Calculations on Ta2NbB2 [P4/mbm] with DFT-r2SCAN yield a magnetization M of 0.0 Bohr magnetons per atom.
With r²SCAN+U, we obtain for LuNiO3 [P21/c] a magnetization M of 0.2 Bohr magnetons per atom.
With DFT-r2SCAN, we obtain for Co4MnS8 [C2/m] a magnetization M of 0.3 Bohr magnetons per atom.
Calculations on BaCoTeO6 [P312] with r²SCAN+U+rVV10 yield a magnetization M of 0.0 Bohr magnetons per atom.
Calculations on HfV2O7 [Pa-3] with DFT-r2SCAN yield a magnetization M of 0.0 Bohr magnetons per atom.
Calculations on ErFe2Co2B [Cmm2] with DFT-r2SCAN (remark: 4f moments left out) yield a magnetization M of 0.0 Bohr magnetons per atom.
Calculations on Fe4AlSi3 [P4/mmm] with DFT-r2SCAN yield a magnetization M of 0.0 Bohr magnetons per atom.
Calculations on Ta5GaSn2 [I4/mcm] with DFT-r2SCAN yield a magnetization M of 0.0 Bohr magnetons per atom.
Calculations on ScInS3 [R3m] with optB86b-vdW yield a magnetization M of 0.0 Bohr magnetons per atom.
Calculations on rock salt HoSe [Fm-3m] with DFT-r2SCAN (remark: 4f moments left out) yield a magnetization M of 0.0 Bohr magnetons per atom.
Calculations on La4AuTe3 [Pm-3m] with DFT-r2SCAN (remark: the magnetic order is undecided) yield a magnetization M of 0.2 Bohr magnetons per atom.
With DFT-r2SCAN, we obtain for V3SiC [Cmcm] a magnetization M of 0.0 Bohr magnetons per atom.